With RPA@r2SCAN, we obtain for tetragonal ScCoAl2 (P4/mmm) (remark: doubtful: the cell and its end members may not have kept one structure) a mixing enthalpy with respect to Pm-3m ScAl and Pm-3m CoAl of 173.9 meV atom⁻¹.